gaseous MoCpBr2 (name: dibromo(cyclopentadienyl)molybdenum) was studied in PBE0-D3(BJ)//ωB97X-D3(BJ) (remark: not checked against measurements), where its vertical ionisation energy (VIE) equals 7.42 eV, its adiabatic ionization potential equals 7.17 eV, its E(neutral) − E(anion) with both at the neutral equilibrium geometry equals 1.53 eV, its adiabatic electron affinity Eea equals 1.74 eV and its first VDE of the corresponding monoanion equals 1.88 eV.
gaseous GeH2(PH3) (name: dihydrido(phosphine)germanium) was studied in CCSD(T)//ωB97X-D3(BJ) (remark: not checked against measurements), where its vertical ionisation energy (VIE) equals 8.32 eV, its adiabatic ionization potential equals 7.62 eV, its adiabatic EA with the anion optimized to a complex of weakly interacting fragments equals 0.42 eV and its vertical detachment energy (VDE) of the anion as a loosely bound fragment complex equals 1.16 eV.
Within r2SCAN-D4//ωB97X-D3(BJ), gaseous ReI5 (name: rhenium pentaiodide) (remark: not checked against measurements; includes a large, rough spin-orbit shift) is found to have a vertical ionisation energy (VIE) of 7.82 eV.
gaseous Mo(acac) (name: (acetylacetonato)molybdenum) was studied in ωB97M-V//ωB97X-D3(BJ) (remark: not checked against measurements; a ground state's spin is unsure), where its vertical ionisation energy (VIE) equals 5.70 eV and its adiabatic ionization potential equals 5.31 eV.
Within CCSD(T)//ωB97X-D3(BJ), gaseous WF2Cl2 (name: dichlorodifluorotungsten) (remark: not checked against measurements) is found to have a vertical ionisation energy (VIE) of 8.59 eV, an adiabatic ionization potential of 8.22 eV, an E(neutral) − E(anion) with both at the neutral equilibrium geometry of 1.14 eV, an adiabatic electron affinity Eea of 2.67 eV and a first VDE of the corresponding monoanion of 2.98 eV.
gaseous CH2BrI (name: bromoiodomethane) was studied in ωB97M-V//ωB97X-D3(BJ), where its vertical ionisation energy (VIE) equals 9.57 eV.
gaseous Ga(SH) (name: (sulfanyl)gallium) was studied in PBE0-D3(BJ)//ωB97X-D3(BJ) (remark: not checked against measurements), where its vertical ionisation energy (VIE) equals 8.81 eV, its adiabatic ionization potential equals 8.81 eV, its E(neutral) − E(anion) with both at the neutral equilibrium geometry equals 0.26 eV, its adiabatic electron affinity Eea equals 0.35 eV and its first VDE of the corresponding monoanion equals 0.39 eV.
gaseous ZnH(tBu) (name: (tert-butyl)hydridozinc) was studied in PBE0-D3(BJ)//ωB97X-D3(BJ) (remark: not checked against measurements), where its vertical ionisation energy (VIE) equals 8.48 eV and its adiabatic ionization potential equals 7.82 eV.